Calculated properties

Ca5NbN4F2 (Amm2, no. 38), neutral vacant F site (Va_F), 36-atom supercell | DFT-HSE06 | average DOS within approximately ±0.4 eV of the Fermi level: 0.043 states/eV per atom
Ti5Ge3 (P63/mcm), W substituting for Ti (8-fold site), 1 in 20 | HSEsol | average DOS within approximately ±0.4 eV of the Fermi level: 0.431 states/eV per atom
rock-salt ScSe, substitutional Ge impurity at the Sc site (Ge_Sc), 1-in-16 replacement | rMS-RPBEl | average DOS within approximately ±0.4 eV of the Fermi level: 0.581 states/eV per atom
Sc8Si3Te4Se (R-3m, no. 166) | DFT-HSE06 | average DOS within approximately ±0.4 eV of the Fermi level: 0.268 states/eV per atom